Task: estimate the r2SCAN result for marcasite-type RuTe2.
Answer: electronic permittivity 17.71, lowest optical vibration 106 cm⁻¹, highest vibration at Γ, with the longitudinal shift 267 cm⁻¹, largest principal refractive index 4.41 and mean Born charge of Ru -5.16 e

Task: estimate the r2SCAN result for Sr4Bi2O in I4mm.
Answer: electronic permittivity 8.08

Q: What does r2SCAN give for Ca3(PO4)2 in #148?
A: The electronic permittivity is 3.03, the lowest optical vibration is 66 cm⁻¹, the highest vibration at Γ, with the longitudinal shift is 1196 cm⁻¹ and the polar coupling factor 1/ε∞ − 1/ε0 is 0.289.

Task: estimate the r2SCAN result for K2NiP2 in #63.
Answer: electronic permittivity 7.27, lowest optical vibration 83 cm⁻¹, highest vibration at Γ, with the longitudinal shift 503 cm⁻¹, largest principal refractive index 3.27 and mean Born charge of Ni -0.45 e